First-principles data

Task: estimate the vdW-DF-cx result for monoclinic Nb₅C₂ (space group C2/c).
Answer: electronic density of states near the Fermi level (within about 0.4 eV) 0.655 states/eV per atom

Task: estimate the r²SCAN+rVV10 result for Ca3Zn (space group Pnma).
Answer: formation energy from the elements -0.11 eV per atom

Task: estimate the GGA-PBEsol result for the point defect Ag_La[0] in tetragonal La₂AgBi (space group P4/mmm) (supercell size: 32 atoms).
Answer: electronic density of states near the Fermi level (within about 0.4 eV) 0.826 states/eV per atom

Task: estimate the r²SCAN-L result for V substituting for As (site 3 of 4) in AsS2 (space group P21) (1 in 8) (remark: doubtful: it includes the strain energy of another functional's geometry).
Answer: substitution energy -1.18 eV

Task: estimate the r²SCAN+rVV10 result for triclinic Zn₂SiGeP₃Sb (space group P1).
Answer: effective mass of electrons 0.38 m₀

Task: estimate the optB86b-vdW result for the (100) surface plane of tetragonal Ti₂RhSi₂ (space group P4/mbm) (6.1 Å slab).
Answer: electronic density of states near the Fermi level (within about 0.2 eV) 0.839 states/eV per atom

Task: estimate the SCAN+rVV10 result for a film with its surfaces parallel to the (010) planes of TaW₃ (film thickness ~9 Å, {110}-oriented with respect to the parent cubic axes).
Answer: electronic density of states near the Fermi level (within about 0.2 eV) 0.632 states/eV per atom

Q: What does rev-vdW-DF2 give for a sheet of InSbGeTe4 (space group R3m) (1 layer)?
A: The formation energy from the elements is -0.11 eV per atom.

Task: estimate the HSE result for orthorhombic FeSi₂.
Answer: calculated largest gap near EF 1.650 eV and calculated ε(lowest unoccupied) − ε(highest occupied) 1.650 eV
In experiments on it, the band gap is 0.87 eV (β, pseudo-direct, approximate).

Q: What does WC give for BaSrAl4S4Se4 (space group C222)?
A: The cell volume per atom is 25.6 Å3/atom.

Task: estimate the r²SCAN result for Sn4SbP2 (space group R-3m).
Answer: electronic density of states near the Fermi level (within about 0.2 eV) 0.316 states/eV per atom, shear modulus (VRH average) 32.06 GPa, Young's modulus (Voigt–Reuss–Hill average) 79.76 GPa, c11 100.1 GPa, c12 37.45 GPa and c13 28.89 GPa

Task: estimate the GGA-PBEsol result for La5YNi4Au4 (space group P-1).
Answer: cell volume per atom 22.5 Å3/atom